DFT results

Within DD-PBE0 on HSE06 geometries, the F-vacancy pair (F_O–V_O) in A-type lanthanum(III) oxide (charge -1, spin 1, on the O site with 6 La at a mean 2.73 Å and the O site with 4 La at a mean 2.39 Å, about Cs symmetry, nucleus: La with 7 O at 2.36 to 2.78 Å, 5.37 Å from the atom with the most spin, mean of 2 alike) (remark: hardly checked against measurements for such a metal; the orbital term is left out, and may be large; the isotropic part lacks core polarization) is found to have an isotropic HFCC for lanthanum-139 of -7.42 MHz and a ¹³⁹La dipolar hyperfine term A_dip (A∥ = A_iso + 2A_dip) of 0.67 MHz. Within hybrid DFT (HSE06), the La-Y pair (La_Hf–Y_Hf) in ferroelectric orthorhombic hafnium dioxide (charge -1, spin 1/2, about C1 symmetry, nucleus: La with 8 O at 2.29 to 3.08 Å, part of the defect, 2.29 Å from the atom with the most spin) (remark: this charge is never the stable one; the electron may be partly the host's own; the isotropic part lacks core polarization) is found to have an isotropic HFCC for lanthanum-139 of 148 MHz and a ¹³⁹La dipolar hyperfine term A_dip (A∥ = A_iso + 2A_dip) of 55.4 MHz.